Simulation summary

pristine rhodium (111) substrate, surface Rh atom (bonded to H and 9 Rh, and to B of the adsorbate; 0.1 Å above the adsorbate-free surface's top heavy atom; one of 2 alike) beside reacted B2H6 (split into B2H5 (on Rh) and H (on Rh)), areal coverage of 1.01 per square nanometer | RPBE ΔSCF on r2SCAN+rVV10 geometries (remark: its lab check passed, but had no case like this; other products may be lower) | core-level Rh 3d5/2 binding energy (from the Fermi level, calibrated to one measured line): 307.29 eV | core-level Rh 3d5/2 binding-energy shift (relative to the substrate's own line): 0.07 eV